Simulation summary

4H-SiC (space group P63mc), Rh on Si's site, on the hexagonal site of Si, net spin 1 μB at charge 0 and 2 μB at charge -1 / HSE06 (remark: such values missed their lab check) / E_rel (q = 0, from the q = -1 geometry) 0.31 eV / Huang–Rhys factor for lattice relaxation after the charge-state change -1 → 0, evaluated in charge state 0 4.7 / effective harmonic phonon energy of the q = 0 potential energy curve in the 0/-1 configuration coordinate diagram 57 meV / E_rel (q = -1, from the q = 0 geometry) 0.32 eV / Huang–Rhys factor for lattice relaxation after the charge-state change 0 → -1, evaluated in charge state -1 4.6 / effective harmonic phonon energy of the q = -1 potential energy curve in the 0/-1 configuration coordinate diagram 59 meV
amorphous Al2O3 with 7.2 OH per nm², reaction [C2H2N3]H* + MoCl5 → [C2H2N3]MoCl4* + HCl at a full inhibitor layer of 1,2,4-triazole (bound by triazole + OH* → C2H2N3* + H2O; 2.7 per nm²), less one molecule per cell,, 1.11 nm² cell / HSE06-D3(BJ)//r2SCAN+rVV10 (remark: not checked against measurements; one patch of a glass that a learned potential made; the slab has a lower form) / ΔE, separated reactants → separated products 1.05 eV
CH2C(O)CHCC on the Sc/Si-terminated ScSi(010) surface (c < a < b setting) / rev-vdW-DF2 (remark: this method missed its lab check) / formation energy taking CH4(g), H2O(g) and H2(g) as reference states 5.04 eV
cubic Nb (space group Im-3m, no. 229), silicon diffusing interstitially / PBEsol on r2SCAN geometries (remark: not checked against measurements) / dissolution energy of Si at the rate-limiting saddle point (reference: bulk silicon) 1.90 eV
reaction CF3CH2CH3(g) + e⁻ → CH3CHCF3⁻(g) + H(g), parent molecule: 1,1,1-trifluoropropane / ωB97M-V//ωB97X-D3(BJ) (remark: not checked against measurements) / thermochemical reaction threshold ΔE(0 K) 3.11 eV
pseudomorphic Nb on Mg(0001) / PBEsol (remark: the same calculation in r2SCAN+rVV10 missed its lab check on wetting; the program warned about an electronic state) / E_b per atom at 1 ML vs. free atoms (positive = bound) 5.81 eV
breaking of the Si-N bond in a cluster model of SiCN, Si(CH3)2(NH2)-NHSiH3, on reaction with HF in the aqueous phase, 3 additional explicit H₂O, etchant at 1 mol L⁻¹, associative reaction path / PBE0-D3(BJ)/SMD//B3LYP-D4 (remark: this method missed its lab check; probably overstates the barrier, as another protonated group would leave first; ωB97M-V's Si-N barriers are far below those from measured etch rates) / ΔG‡(25 °C, largest rise from reactants or any earlier minimum) 50.8 kJ/mol / log10 of the reaction rate per bond in 1/s from the Eyring equation at 25 °C with 1 M etchant 3.9
TiO2(001) (anatase, hydroxylated, terminal OH at 4.7 nm⁻²), C atom (in C5H16NSi, which has no bond to the surface; bonded to 3 H and N; one of 2 alike) of reacted SiMe3(NMe2) (turned into C5H16NSi (with H from the slab, with no bond to the surface)), coverage = 0.78/nm2 / r2SCAN ΔSCF on r2SCAN+rVV10 geometries (remark: not checked against measurements; the real surface's full reconstruction is left out; other products may be lower) / C 1s BE shift referenced to C attached to 3 H and one N in TMSDMA vapor 0.96 eV / initial-state C 1s binding-energy shift vs. C bound to 3 H and N in gas-phase (dimethylamino)trimethylsilane (DMATMS) 2.00 eV / relaxation contribution to the C 1s XPS chemical shift (referenced to C with 3 H and one N as bonded neighbors in TMSDMA vapor) -1.04 eV
gaseous As(vinyl)⁺, doublet, cation of: vinylarsenic / ωB97X-D3(BJ) / Hirshfeld charge q(As) 0.68 e / net charge on the vinyl ligand from Hirshfeld population analysis 0.33 e / Hirshfeld spin on As 0.93 / Hirshfeld spin population of the vinyl group 0.07
Mo_3 supported on single-layer h-BN, non-reacted adsorption configuration / PBEsol (remark: the same calculation in r2SCAN+rVV10 missed its lab check) / energy of the heaped or upright form less the flat-lying form 0.52 eV
gas-phase reaction Hf(N(CH3)2)3Cp + SiH(NH2)3 → HfH(N(CH3)2)2Cp + Si(NH2)3(N(CH3)2), second reactant: a molecular model of a hydride on nitride; surface modeled: silicon nitride / ωB97X-D3(BJ) / molar reaction entropy Δ_rS at T = 298 K and p = 1 bar -7.8 J/(mol K) / ΔZPE of reaction 0.8 kJ/mol
hydrogen transfer from adsorbed CH3CH2CH3 to the Si-terminated TiSi(210) surface (b < c < a setting) to form adsorbed CH3CH2CH2 / harmonic transition-state theory on rev-vdW-DF2 (remark: this method missed its lab check on barriers) / log10(k_1/s⁻¹), forward step, T = 200 °C 2.1 / log10(k_1/s⁻¹), forward step, T = 300 °C 3.8 / log10(k_1/s⁻¹), forward step, T = 400 °C 5.0 / log₁₀(k_−1/s⁻¹), reverse step, per site with θ = 1 for each reacting adsorbate, T = 300 °C 7.8 / log10 of the probability of reaction per surface impingement from the gas at 300 °C -8.2